| compound | space group | case | method | remark | result |
|---|---|---|---|---|---|
| Ru2Al3 | I4/mmm | Ir migration by the vacancy mechanism, on Ru's site, paired with a vacancy of Ru, rich limits set by the pure elements or spontaneous vacancies, ignoring other compounds | RPBE on r²SCAN geometries | the same calculation in r2SCAN missed its lab check; diffusion in real samples may be far faster | activation energy for diffusion including vacancy formation in the ruthenium-rich limit 5.48 eV; activation energy for diffusion including vacancy formation in the aluminum-rich limit 3.80 eV |
| cubic HfC | Fm-3m | vacancy-mediated migration of Ga, at a C lattice site with a paired C vacancy, rich limits bounded by the pure elements or by spontaneously forming vacancies, no competing compounds included | RPBE on r²SCAN geometries | the same calculation in r2SCAN missed its lab check; diffusion in real samples may be far faster | activation energy for diffusion including vacancy formation in the hafnium-rich limit 2.96 eV; activation energy for diffusion including vacancy formation in the carbon-rich limit 4.08 eV |
| cubic ScAl | Pm-3m | vacancy-mediated migration of W, at an Al lattice site with a paired Al vacancy, rich limits bounded by the pure elements or by spontaneously forming vacancies, no competing compounds included | optB86b-vdW on r²SCAN geometries | the same calculation in r2SCAN missed its lab check; the whole cell distorts, so it may depend on the cell's size; an upper bound; diffusion in real samples may be far faster | activation energy for diffusion including vacancy formation in the scandium-rich limit 3.45 eV; activation energy for diffusion including vacancy formation in the aluminum-rich limit 4.40 eV |
| trigonal Ni2Al3 | P-3m1 | vacancy-mediated migration of Cu, at an Al lattice site with a paired Al vacancy, rich limits bounded by the pure elements or by spontaneously forming vacancies, no competing compounds included | PBEsol on r²SCAN geometries | the same calculation in r2SCAN missed its lab check; diffusion in real samples may be far faster | activation energy for diffusion including vacancy formation in the nickel-rich limit 3.13 eV; activation energy for diffusion including vacancy formation in the aluminum-rich limit 4.16 eV |
| cubic NiSi2 | Fm-3m | Si diffusion via vacancies, self-diffusion, element-rich limits from the pure elements or the onset of spontaneous vacancy formation, other compounds neglected | optB86b-vdW on r²SCAN geometries | the same calculation in r2SCAN missed its lab check; an upper bound; diffusion in real samples may be far faster | activation energy for diffusion including vacancy formation in the nickel-rich limit 1.24 eV; activation energy for diffusion including vacancy formation in the silicon-rich limit 1.73 eV |
| hexagonal WC | P-6m2 | vacancy-mediated migration of Ga, at a W lattice site with a paired W vacancy, rich limits bounded by the pure elements or by spontaneously forming vacancies, no competing compounds included | r²SCAN | this method missed its lab check; diffusion in real samples may be far faster | activation energy for diffusion including vacancy formation in the tungsten-rich limit 9.02 eV; activation energy for diffusion including vacancy formation in the carbon-rich limit 8.56 eV |
| cubic Ni3Si | Pm-3m | vacancy-mediated migration of Cu, at a Ni lattice site with a paired Ni vacancy, rich limits bounded by the pure elements or by spontaneously forming vacancies, no competing compounds included | r²SCAN | this method missed its lab check; an upper bound; diffusion in real samples may be far faster | activation energy for diffusion including vacancy formation in the nickel-rich limit 2.63 eV; activation energy for diffusion including vacancy formation in the silicon-rich limit 2.05 eV |
| Al | Fm-3m | Na migration by the vacancy mechanism, on Al's site, paired with a vacancy of Al | PBEsol on r²SCAN geometries | the same calculation in r2SCAN missed its lab check on differences between solutes | activation energy of diffusion with equilibrium vacancies 1.22 eV; diffusion activation energy at constant vacancy concentration 0.52 eV |